Computed values

PbSnGe2Si8 (space group P1, no. 1)
functional: PBEsol
remark: doubtful: it relaxed to a cell whose proportions differ from the given one's by over 8%
formation enthalpy: 0.12 eV per atom

ordered PbSe1.5S0.5 (space group R-3m, no. 166)
functional: PET-OMat-S (machine-learned potential)
formation enthalpy: -0.02 eV per atom

TiAg2Li2S4 (space group C222, no. 21)
functional: HSE06
formation enthalpy: -0.92 eV per atom

TiTa3Si8 (space group C222, no. 21)
functional: SCAN
remark: doubtful: it includes the strain energy of another functional's geometry
formation enthalpy: -0.42 eV per atom

Al2BaB2O7 (space group R32, no. 155)
functional: r²SCAN
formation enthalpy: -2.71 eV per atom

Ba2Ag (space group Amm2)
functional: LDA
remark: doubtful: it includes the strain energy of another functional's geometry
formation enthalpy: -0.05 eV per atom

In2NiAgAu2 (space group C2, no. 5)
functional: LDA
remark: doubtful: it includes the strain energy of another functional's geometry
formation enthalpy: -0.05 eV per atom

PbHfSi2O8 (space group I-4m2, no. 119)
functional: LDA
formation enthalpy: -2.88 eV per atom

MgCdSe2 (space group Pc)
functional: PBEsol+D3(BJ)
remark: doubtful: it includes the strain energy of another functional's geometry
formation enthalpy: -0.77 eV per atom

Ta2ZrN3 (space group Ima2)
functional: optB88-vdW
remark: doubtful: it includes the strain energy of another functional's geometry
formation enthalpy: -1.51 eV per atom

Pb2GeSSe5 (space group P3m1, no. 156)
functional: r2SCAN-L
remark: doubtful: it includes the strain energy of another functional's geometry
formation enthalpy: -0.07 eV per atom

SnInAu2 (space group R3m, no. 160)
functional: r²SCAN
formation enthalpy: -0.10 eV per atom

Nb5Ta (space group C2/m)
functional: HSE06
formation enthalpy: 0.00 eV per atom

Zn2Pt4ScYSr2 (space group C222, no. 21)
functional: r²SCAN
formation enthalpy: -0.95 eV per atom

LuLaS3 (space group Pnma, no. 62)
functional: r2SCAN+D3(BJ)-ATM
formation enthalpy: -2.54 eV per atom

Ca2Zn3Al (space group Cm)
functional: PBEsol
formation enthalpy: -0.29 eV per atom

LiNO2 (space group Imm2)
functional: r²SCAN
formation enthalpy: -0.97 eV per atom
experiment: LiNO2 (phase not stated): formation enthalpy = -372.4 kJ/mol (298 K)

BeMg3N2O (space group P4/mmm, no. 123)
functional: HSE06
remark: doubtful: it includes the strain energy of another functional's geometry
formation enthalpy: -1.35 eV per atom

InBi2Se4Cl (space group C2/m, no. 12)
functional: PET-MAD-S 1.6 (machine-learned potential)
remark: doubtful: it relaxed to a cell whose proportions differ from the given one's by over 8%
formation enthalpy: -0.64 eV per atom

AlHf2N MAX phase (space group P63/mmc, no. 194)
functional: r2SCAN+rVV10
formation enthalpy: -1.21 eV per atom

AlNi2Sc (space group P4/mmm, no. 123)
functional: r2SCAN+rVV10
remark: doubtful: it includes the strain energy of another functional's geometry
formation enthalpy: -0.55 eV per atom

Hg2Au2Ba3As4 (space group P-3m1, no. 164)
functional: LDA
remark: doubtful: it includes the strain energy of another functional's geometry
formation enthalpy: -0.74 eV per atom

Ru3VB (space group Pm-3m, no. 221)
functional: r2SCAN+rVV10
formation enthalpy: -0.03 eV per atom

In2GaP3 (space group R3)
functional: r²SCAN
formation enthalpy: -0.40 eV per atom

ZnSnP2 (zinc tin phosphide) (space group P-4m2, no. 115)
functional: PET-MAD-S 1.6 (machine-learned potential)
formation enthalpy: -0.28 eV per atom
experiment: ZnSnP2 (I-42d): formation enthalpy = -86.6 kJ/mol, or -0.224 eV/atom

PdHfSi (space group Pnma, no. 62)
functional: LDA
remark: doubtful: it includes the strain energy of another functional's geometry
formation enthalpy: -1.02 eV per atom

AlCsSi (space group P-6m2, no. 187)
functional: r²SCAN
formation enthalpy: -0.07 eV per atom

NaPtO6I (space group P312)
functional: LDA
formation enthalpy: -1.10 eV per atom

CuLa2Ge (space group Fm-3m, no. 225)
functional: r²SCAN
formation enthalpy: -0.50 eV per atom

AlPt2Sr2 (space group Immm, no. 71)
functional: LDA
remark: doubtful: it includes the strain energy of another functional's geometry
formation enthalpy: -0.84 eV per atom

Ru2YGeAs (space group I4mm, no. 107)
functional: SG4
formation enthalpy: -0.76 eV per atom

Cu5Ti (space group Cmmm, no. 65)
functional: LDA
remark: doubtful: it includes the strain energy of another functional's geometry
formation enthalpy: 0.02 eV per atom